Formula & Case & Functional & Remark & ¹⁷O quadrupolar coupling constant C_Q [MHz] \\
\hline
InGaZnO$_{4}$ (amorphous) & O atom (bonded to 1 In, 1 Ga and 2 Zn; 3.93 Å from the defect) at interstitial H (charge +1; as a hydroxyl; nearest metals Ga at 2.5 Å, Zn at 2.5 Å, Zn at 2.7 Å, Ga at 2.7 Å and Ga at 2.8 Å) & LAK on r2SCAN geometries & such values missed their lab check; a learned potential made the glass; includes a lasting rearrangement of the glass & -2.97 \\